First-principles data

RuLa₂BaO₇ (space group P2₁/c, no. 14)
functional: r2SCAN
electron occupation of the 5p subshell per barium atom: 5.9
occupied Ba 5p band center relative to the valence band maximum: -11.27 eV
electron occupation of the 5d subshell per lanthanum atom: 1.1
occupied La 5d band center relative to the valence band maximum: -2.81 eV
electron occupation of the 4f subshell per lanthanum atom: 0.2
occupied La 4f band center relative to the valence band maximum: -1.84 eV

CoBaGe (space group P4/nmm, no. 129)
functional: r2SCAN+rVV10
electron occupation of the 4p subshell per germanium atom: 3.6
DOS-weighted average of E − E_F over occupied Ge 4p states: -2.63 eV

Fr2CdSe2 (space group Ibam)
functional: r2SCAN+rVV10
electron occupation of the 4d subshell per cadmium atom: 10
occupied Cd 4d band center relative to the valence band maximum: -7.61 eV
electron occupation of the 4p subshell per selenium atom: 5.3
occupied Se 4p band center relative to the valence band maximum: -0.97 eV

C₁₈H₄N₂O₄ (space group P2₁/c, no. 14)
functional: r2SCAN+rVV10
electron occupation of the 2p subshell per carbon atom: 2.5
occupied C 2p band center relative to the valence band maximum: -5.08 eV
electron occupation of the 1s subshell per hydrogen atom: 0.7
occupied H 1s band center relative to the valence band maximum: -5.66 eV
electron occupation of the 2p subshell per oxygen atom: 4.5
occupied O 2p band center relative to the valence band maximum: -3.52 eV

GaTaPd₂ (space group P4/mmm, no. 123)
functional: r2SCAN
electron occupation of the 4p subshell per gallium atom: 2.2
DOS-weighted average of E − E_F over occupied Ga 4p states: -4.54 eV

Pd₆SiSb₂ (space group P-62m, no. 189)
functional: r2SCAN
electron occupation of the 4d subshell per palladium atom: 9.3
DOS-weighted average of E − E_F over occupied Pd 4d states: -3.69 eV
electron occupation of the 3p subshell per silicon atom: 2.7
DOS-weighted average of E − E_F over occupied Si 3p states: -5.12 eV
electron occupation of the 5s subshell per antimony atom: 1.6
DOS-weighted average of E − E_F over occupied Sb 5s states: -10.25 eV

In₂ZnIr₂NiZr₃ (space group Amm2, no. 38)
functional: r2SCAN
electron occupation of the 3d subshell per zinc atom: 9.9
DOS-weighted average of E − E_F over occupied Zn 3d states: -7.12 eV
electron occupation of the 5s subshell per indium atom: 1.1
DOS-weighted average of E − E_F over occupied In 5s states: -6.24 eV
electron occupation of the 5p subshell per indium atom: 2.4
DOS-weighted average of E − E_F over occupied In 5p states: -3.06 eV

GaZnCa₆ (space group I4/mmm, no. 139)
functional: r2SCAN
electron occupation of the 3d subshell per zinc atom: 10
DOS-weighted average of E − E_F over occupied Zn 3d states: -7.25 eV
electron occupation of the 4s subshell per gallium atom: 1.7
DOS-weighted average of E − E_F over occupied Ga 4s states: -5.75 eV
electron occupation of the 4p subshell per gallium atom: 3.6
DOS-weighted average of E − E_F over occupied Ga 4p states: -1.19 eV

IrGaS (space group Pmn2₁, no. 31)
functional: r2SCAN
electron occupation of the 3p subshell per sulfur atom: 4.3
occupied S 3p band center relative to the valence band maximum: -4.63 eV

Sc6Pt5Zn (space group Immm)
functional: r2SCAN
electron occupation of the 3d subshell per scandium atom: 1.9
DOS-weighted average of E − E_F over occupied Sc 3d states: -2.77 eV
electron occupation of the 5d subshell per platinum atom: 9.0
DOS-weighted average of E − E_F over occupied Pt 5d states: -3.80 eV
electron occupation of the 3d subshell per zinc atom: 9.9
DOS-weighted average of E − E_F over occupied Zn 3d states: -7.48 eV

Sn₂PuRbF₈ (space group P2/m, no. 10)
functional: r2SCAN+rVV10
electron occupation of the 4p subshell per rubidium atom: 6.0
occupied Rb 4p band center relative to the valence band maximum: -10.86 eV
electron occupation of the 6d subshell per plutonium atom: 1.0
occupied Pu 6d band center relative to the valence band maximum: -6.46 eV
electron occupation of the 5f subshell per plutonium atom: 5.2
occupied Pu 5f band center relative to the valence band maximum: -0.40 eV

AcCo2O6 (space group C2/m)
functional: r2SCAN+U
electron occupation of the 2p subshell per oxygen atom: 4.7
occupied O 2p band center relative to the valence band maximum: -2.61 eV

ZrPt2Au (space group I4/mmm)
functional: r2SCAN
electron occupation of the 4d subshell per zirconium atom: 3.0
DOS-weighted average of E − E_F over occupied Zr 4d states: -3.44 eV
electron occupation of the 5d subshell per platinum atom: 9.0
DOS-weighted average of E − E_F over occupied Pt 5d states: -3.51 eV
electron occupation of the 5d subshell per gold atom: 9.6
DOS-weighted average of E − E_F over occupied Au 5d states: -5.24 eV

Zr₂MgSc₈ (space group C2/m, no. 12)
functional: r2SCAN
electron occupation of the 3d subshell per scandium atom: 1.8
DOS-weighted average of E − E_F over occupied Sc 3d states: -0.94 eV
electron occupation of the 4d subshell per zirconium atom: 3.3
DOS-weighted average of E − E_F over occupied Zr 4d states: -1.08 eV

Sc₃CSbN (space group P-3m1, no. 164)
functional: r2SCAN
electron occupation of the 3d subshell per scandium atom: 1.7
DOS-weighted average of E − E_F over occupied Sc 3d states: -2.49 eV
electron occupation of the 2p subshell per carbon atom: 3.5
DOS-weighted average of E − E_F over occupied C 2p states: -1.23 eV
electron occupation of the 5s subshell per antimony atom: 1.7
DOS-weighted average of E − E_F over occupied Sb 5s states: -9.74 eV

InBe₂CsF₈ (space group C2/m, no. 12)
functional: r2SCAN
electron occupation of the 2p subshell per fluorine atom: 5.6
occupied F 2p band center relative to the valence band maximum: -1.85 eV

FeLa₂Si₂ (space group C2/m, no. 12)
functional: r2SCAN
electron occupation of the 3p subshell per silicon atom: 3.0
DOS-weighted average of E − E_F over occupied Si 3p states: -2.40 eV

Bi₄Eu₃Li₄ (space group Immm, no. 71)
functional: r2SCAN+rVV10
electron occupation of the 5d subshell per europium atom: 1.6
electron occupation of the 4f subshell per europium atom: 6.9
DOS-weighted average of E − E_F over occupied Eu 4f states: -0.31 eV
electron occupation of the 6s subshell per bismuth atom: 1.6
DOS-weighted average of E − E_F over occupied Bi 6s states: -10.61 eV
electron occupation of the 6p subshell per bismuth atom: 4.0

Nb4CoGa (space group P4/mcc)
functional: r2SCAN
electron occupation of the 4d subshell per niobium atom: 4.2
DOS-weighted average of E − E_F over occupied Nb 4d states: -1.96 eV
electron occupation of the 3d subshell per cobalt atom: 7.8
DOS-weighted average of E − E_F over occupied Co 3d states: -2.20 eV
electron occupation of the 4s subshell per gallium atom: 1.0
DOS-weighted average of E − E_F over occupied Ga 4s states: -7.06 eV

Ga₄In₂Mg (space group Cmmm, no. 65)
functional: r2SCAN
electron occupation of the 4p subshell per gallium atom: 2.1
DOS-weighted average of E − E_F over occupied Ga 4p states: -3.83 eV

PaSr₂Tl₃O₆ (space group C2/m, no. 12)
functional: r2SCAN
electron occupation of the 5f subshell per protactinium atom: 1.5
occupied Pa 5f band center relative to the valence band maximum: -1.43 eV
electron occupation of the 2p subshell per oxygen atom: 4.9
occupied O 2p band center relative to the valence band maximum: -1.69 eV

Ba4Ag (space group I4/m)
functional: r2SCAN
electron occupation of the 5p subshell per barium atom: 6.0
DOS-weighted average of E − E_F over occupied Ba 5p states: -14.63 eV
electron occupation of the 4d subshell per silver atom: 9.9
DOS-weighted average of E − E_F over occupied Ag 4d states: -4.69 eV

AgGa (space group Pmmn)
functional: r2SCAN
electron occupation of the 4d subshell per silver atom: 9.8
DOS-weighted average of E − E_F over occupied Ag 4d states: -5.42 eV
electron occupation of the 4s subshell per gallium atom: 1.3
DOS-weighted average of E − E_F over occupied Ga 4s states: -6.01 eV
electron occupation of the 4p subshell per gallium atom: 2.2
DOS-weighted average of E − E_F over occupied Ga 4p states: -4.05 eV

Y₄SiSe₂ (space group Cmcm, no. 63)
functional: r2SCAN+rVV10
electron occupation of the 4d subshell per yttrium atom: 2.1
DOS-weighted average of E − E_F over occupied Y 4d states: -2.57 eV
electron occupation of the 3p subshell per silicon atom: 3.2
DOS-weighted average of E − E_F over occupied Si 3p states: -2.17 eV
electron occupation of the 4p subshell per selenium atom: 4.5
DOS-weighted average of E − E_F over occupied Se 4p states: -4.99 eV

Ca3YB24 (space group Cmmm)
functional: r2SCAN
electron occupation of the 4d subshell per yttrium atom: 1.5
DOS-weighted average of E − E_F over occupied Y 4d states: -4.60 eV
electron occupation of the 2p subshell per boron atom: 2.5
DOS-weighted average of E − E_F over occupied B 2p states: -5.44 eV

Ni₁₃Co₂ (space group P-1, no. 2)
functional: r2SCAN
electron occupation of the 3d subshell per cobalt atom: 7.7
DOS-weighted average of E − E_F over occupied Co 3d states: -2.95 eV
electron occupation of the 3d subshell per nickel atom: 8.8
DOS-weighted average of E − E_F over occupied Ni 3d states: -2.40 eV

Al₂V₃Ti (space group P4/nmm, no. 129)
functional: r2SCAN
electron occupation of the 3d subshell per titanium atom: 2.9
DOS-weighted average of E − E_F over occupied Ti 3d states: -1.66 eV
electron occupation of the 3d subshell per vanadium atom: 3.9
DOS-weighted average of E − E_F over occupied V 3d states: -1.33 eV
electron occupation of the 3p subshell per aluminum atom: 2.5
DOS-weighted average of E − E_F over occupied Al 3p states: -2.74 eV

LiK₂BO₃ (space group C2, no. 5)
functional: r2SCAN
electron occupation of the 3p subshell per potassium atom: 5.9
occupied K 3p band center relative to the valence band maximum: -12.54 eV
electron occupation of the 2p subshell per boron atom: 1.1
occupied B 2p band center relative to the valence band maximum: -3.77 eV
electron occupation of the 2p subshell per oxygen atom: 5.1
occupied O 2p band center relative to the valence band maximum: -2.15 eV

β-Tl₂UO₈Te₂
functional: r2SCAN+rVV10
electron occupation of the 6s subshell per thallium atom: 1.8
occupied Tl 6s band center relative to the valence band maximum: -2.68 eV
electron occupation of the 6p subshell per thallium atom: 0.6
occupied Tl 6p band center relative to the valence band maximum: -2.89 eV
electron occupation of the 6d subshell per uranium atom: 1.8
occupied U 6d band center relative to the valence band maximum: -3.93 eV

Pt₂Ru (space group Cmcm, no. 63)
functional: r2SCAN
electron occupation of the 4d subshell per ruthenium atom: 7.2
DOS-weighted average of E − E_F over occupied Ru 4d states: -2.98 eV
electron occupation of the 5d subshell per platinum atom: 8.9
DOS-weighted average of E − E_F over occupied Pt 5d states: -3.90 eV

TlCaHgBr5 (space group C2/c)
functional: r2SCAN+rVV10
electron occupation of the 6s subshell per thallium atom: 2.0
occupied Tl 6s band center relative to the valence band maximum: -3.11 eV
electron occupation of the 6p subshell per thallium atom: 0.8
electron occupation of the 5d subshell per mercury atom: 10
occupied Hg 5d band center relative to the valence band maximum: -5.57 eV
electron occupation of the 4p subshell per bromine atom: 5.6

CoY₂B₁₀ (space group Pbam, no. 55)
functional: r2SCAN
electron occupation of the 4d subshell per yttrium atom: 1.7
DOS-weighted average of E − E_F over occupied Y 4d states: -4.29 eV
electron occupation of the 3d subshell per cobalt atom: 7.8
DOS-weighted average of E − E_F over occupied Co 3d states: -2.42 eV
electron occupation of the 2p subshell per boron atom: 2.5
DOS-weighted average of E − E_F over occupied B 2p states: -5.22 eV